Simulation summary

| Compound | Functional | Remark | Migration barrier of the Cu vacancy (along [1-10]) [eV] | Migration barrier of the Cu vacancy (along [55-2]) [eV] | Migration barrier of the Cu self-interstitial (along [1-10]) [eV] |
|---|---|---|---|---|---|
| Cu self-diffusion along the Σ27 (115)[1-10] symmetric tilt grain boundary in fcc Cu | PBEsol | the same calculation in r2SCAN missed its lab check | 0.37 | 0.66 | 0.35 |